First-principles data

Ta4Pd2N [Fd-3m]
functional: DFT-r2SCAN
volume-normalised absorption cross-section of a small spherical particle in water over 400–700 nm: 12 μm²/μm³
volume-normalised absorption cross-section of a small spherical particle in water over 700–1350 nm: 4.4 μm²/μm³

MoMnB2 [Amm2]
functional: DFT-r2SCAN
volume-normalised absorption cross-section of a small spherical particle in water over 400–700 nm: 13 μm²/μm³
volume-normalised absorption cross-section of a small spherical particle in water over 700–1350 nm: 3.8 μm²/μm³

Gd2Pd6Si [R-3m]
functional: DFT-r2SCAN
volume-normalised absorption cross-section of a small spherical particle in water over 400–700 nm: 16 μm²/μm³
volume-normalised absorption cross-section of a small spherical particle in water over 700–1350 nm: 6.3 μm²/μm³

Mg3ZnBi [P2_1/m]
functional: DFT-r2SCAN
volume-normalised absorption cross-section of a small spherical particle in water over 400–700 nm: 11 μm²/μm³
volume-normalised absorption cross-section of a small spherical particle in water over 700–1350 nm: 4.2 μm²/μm³

TiCoGa5 [P4/mmm]
functional: DFT-r2SCAN
volume-normalised absorption cross-section of a small spherical particle in water over 400–700 nm: 11 μm²/μm³
volume-normalised absorption cross-section of a small spherical particle in water over 700–1350 nm: 5.8 μm²/μm³

Zr2Fe3Cu [P63/mmc]
functional: DFT-r2SCAN
volume-normalised absorption cross-section of a small spherical particle in water over 400–700 nm: 12 μm²/μm³
volume-normalised absorption cross-section of a small spherical particle in water over 700–1350 nm: 3.4 μm²/μm³

ZrNiPt [Cmcm]
functional: DFT-r2SCAN
volume-normalised absorption cross-section of a small spherical particle in water over 400–700 nm: 13 μm²/μm³
volume-normalised absorption cross-section of a small spherical particle in water over 700–1350 nm: 4.0 μm²/μm³

YRh3P2 [C2/m]
functional: DFT-r2SCAN
volume-normalised absorption cross-section of a small spherical particle in water over 400–700 nm: 14 μm²/μm³
volume-normalised absorption cross-section of a small spherical particle in water over 700–1350 nm: 4.5 μm²/μm³

Y2Au4GaAl3 [P-4m2]
functional: DFT-r2SCAN
volume-normalised absorption cross-section of a small spherical particle in water over 400–700 nm: 21 μm²/μm³
volume-normalised absorption cross-section of a small spherical particle in water over 700–1350 nm: 5.8 μm²/μm³

MoGa5 [R-3c]
functional: DFT-r2SCAN
volume-normalised absorption cross-section of a small spherical particle in water over 400–700 nm: 7.2 μm²/μm³
volume-normalised absorption cross-section of a small spherical particle in water over 700–1350 nm: 3.8 μm²/μm³

HfTa5Mo6 [Immm]
functional: DFT-r2SCAN
volume-normalised absorption cross-section of a small spherical particle in water over 400–700 nm: 14 μm²/μm³
volume-normalised absorption cross-section of a small spherical particle in water over 700–1350 nm: 4.0 μm²/μm³

Mg2Pd9Zn [P4/mmm]
functional: DFT-r2SCAN
volume-normalised absorption cross-section of a small spherical particle in water over 400–700 nm: 17 μm²/μm³
volume-normalised absorption cross-section of a small spherical particle in water over 700–1350 nm: 5.1 μm²/μm³